Q: What does rev-vdW-DF2 give for a substitutional Br impurity at a lattice site 4.6 Å beneath the (111) surface of Pt?
A: The vertical position of Br above the clean surface's outermost atoms is -4.26 Å, the Δr(Br) relative to the lattice site is 0.32 Å, the d_min(Br–Pt) is 2.64 Å, the Bader charge on Br is 0.12 e and the largest host-lattice atomic displacement u_max is 0.12 Å.

Task: estimate the HSE06 ΔSCF result for an O atom (bonded to 2 Si at 1.59 to 1.63 Å with an angle of 147°; 3.0 Å into the amorphous SiO2 from the SiO2/HfO2 interface nearest the channel's lower face) in a stack of HfO2/SiO2 on Si(001) (model 2) (remark: atoms' shifts narrowly missed their lab check; one small model of the interface).
Answer: O 1s BE shift (vs. mean line inside the a-SiO2 on top of the channel) -0.15 eV

Q: What does r2SCAN+rVV10 give for the band of the bend of CH bonded to two C (mixed with the bend of NH bonded to C and Hf; C-C stretch of CH bonded to two C; the 3rd highest in wavenumber of 9 such; one mode per cell) at the reacting site after the step OH* + aniline → NHPh* + H2O on OH-covered monoclinic HfO2(-111) (2.3 terminal OH nm⁻², 2.3 bridging OH nm⁻²) (cell area 1.3 nm²) (remark: not checked against measurements; the product may have lower forms)?
A: The infrared intensity per cell for polarization perpendicular to the surface is 5.6 km/mol.

Q: What does HSE06 on r2SCAN geometries give for an In atom (bonded to 6 O at 2.12 to 2.22 Å) in low-density non-crystalline InGaZnO4 (mass density 5.53 g/cm³) (pristine, quenched model 6) (remark: such values missed their lab check, which had only other elements; a learned potential made the glass)?
A: The ¹¹⁵In NMR quadrupolar coupling parameter C_Q is 150 MHz.

Task: estimate the ωB97M-V//r2SCAN+rVV10 result for the ligand transfer F* + SiCl4 → Cl* + SiFCl3, which hands Cl to a top Al atom (originally bonded to 5 F) on fivefold-coordinated site on the α-AlF3 (01-12) surface (1.92 nm² surface cell) (remark: r2SCAN+rVV10 missed its lab check on barriers).
Answer: intrinsic activation energy (relative to the adsorbed reactant) 0.26 eV, TS energy relative to separated reactants -0.41 eV and activation energy of the reverse reaction, measured from the adsorbed products 0.23 eV

Task: estimate the r2SCAN+rVV10 result for Sn-substituted ZrO2 (monoclinic, P21/c) with a Sn cation fraction of 18.8% (0 GPa, Zr26Sn6O64 quasirandom supercell, single configuration) (remark: not checked against measurements).
Answer: bulk modulus (Voigt–Reuss–Hill average) 204 GPa and G_H 77 GPa

Q: What does HSE06 on r2SCAN+rVV10 geometries give for Mg in place of Zr at the 180° domain wall on (010) in polar orthorhombic (Pca21) ZrO2 (with the tetragonal pattern reversed and the polar layers in register, which is locally Pbca, charge -2, defect at (0, 0, 0) of the non-polar parent's cell, one defect per 54 Å² of wall) (remark: not checked against measurements; uncorrected for its images' field, which can attract the wall)?
A: The defect–domain-wall binding energy (positive = attractive) is 0.045 eV and the abs(E_domain 1 − E_domain 2) of the defect is 0.001 eV.

Task: estimate the PBEsol + Boltzmann transport result for face-centred cubic copper (100) surface carrying one aluminum adatom per surface cell (slab cell with in-plane area A = 102 Å^2) (remark: the same calculation in r2SCAN missed its lab check).
Answer: degree of diffuse electron scattering, 1 - p (0 when purely specular) 0.321, thickness-normalised excess resistivity Δρ·d for one surface of a thick film 3.69 μΩ cm nm, defect cross-section for diffuse scattering 32.3 Å² and defect contribution to resistivity times film thickness, relative to the clean surface and normalized to 1 defect/nm² 3.70 μΩ cm nm

Q: What does ωB97M-V/C-PCM//B3LYP-D4 with no outer waters give for [Ni(NH3)2(H2O)4]²⁺ + NH3 ⇌ [Ni(NH3)3(H2O)3]²⁺ + H2O in water (remark: the same calculation in ωB97M-V/SMD missed its lab check)?
A: The log₁₀ K_bind (25 °C) is 4.0.

Task: estimate the PBE0-D3(BJ) result for gaseous AlH2(iBu).
Answer: total dipole moment 1.02 D, E_HOMO -7.48 eV, calculated HOMO-LUMO separation 6.21 eV, ZPVE 351.4 kJ mol⁻¹, molar entropy under standard conditions of pressure, 298 K 355 J/(mol K) and harmonic ν̃ of the most intense IR band 1897 cm^-1

Q: What does PBEsol + Boltzmann transport with a constant mean free path give for YRh2 [Fd-3m] (r²SCAN geometry) (remark: the same calculation in r2SCAN missed its lab check)?
A: The Hall carrier concentration n_H at 295 K (from the magnitude of the mean R_H) is 2.37 ×10²² cm⁻³ and the ratio of Hall mobility to mean free path (in nm) at 295 K is 1.58 cm²/Vs.

Q: What does harmonic transition-state theory on rev-vdW-DF2 give for the reaction Cu(dmap)2* → Cu(dmap)* + dmap* on Al-terminated θ-CuAl2(001) precovered with 3.8 CH3 per nm² (1.83 nm² cell, dmap: 1-dimethylamino-2-propoxide) (remark: this method missed its lab check on clean surfaces' barriers; the saddle has no imaginary mode on a rigid slab; the surface itself rearranges; the layer rearranges into a higher form than its reference, and a lower one may exist; the search may have missed a lower arrangement of the layer; may be too fast, as any rise to the separated fragments isn't counted)?
A: The base-10 logarithm of the reaction probability per incident gas molecule at 300 °C, if not blocked by the layer is 0.0.